{"compound": "CsHSe", "space_group": "P21/m", "system": "(100) surface, 9.5 Å film", "method": "DFT-HSE06", "surface energy [J/m2]": 0.13}
{"compound": "(010)-oriented Y₆C₂NTe₃ surface", "space_group": "C2/m, no. 12", "system": "16.9 Å film", "method": "DFT-r2SCAN", "surface energy [J/m2]": 1.21}